Simulation summary

Task: estimate the r2SCAN+SOC result for the (110) ZnLaSi surface (space group I4_1md) (film thickness 6.0 Å).
Answer: work function 3.38 eV

Task: estimate the PBEsol result for the (010) surface of WMo2Ge6 (space group Fmmm) (8.2 Å film).
Answer: work function 4.45 eV

Task: estimate the r2SCAN result for the (100) surface of Ag2CuInS4 (space group I-4) (14.0 Å film).
Answer: work function 5.46 eV

Q: What does HSE06+D3(BJ) give for a nanosheet of NbSeTe (space group R3m) (2 layers thick) (remark: doubtful)?
A: The work function is 5.50 eV.

Q: What does BEEF-vdW give for the (001) surface of ZrNiSi2 (space group Cmcm) (5.7 Å film)?
A: The work function is 4.66 eV.

Task: estimate the r2SCAN+SOC result for the (110) Ga5PtRh4 surface (space group P4/mmm) (film thickness 4.1 Å).
Answer: work function 4.82 eV

Q: What does HISS give for the (110) surface of Ca4AgCuN2 (space group Amm2) (5.7 Å film) (remark: doubtful)?
A: The work function is 2.88 eV.

Task: estimate the r2SCAN result for the (100) GaRh2CaSi surface (space group P4/nmm) (film thickness 8.2 Å).
Answer: work function 3.91 eV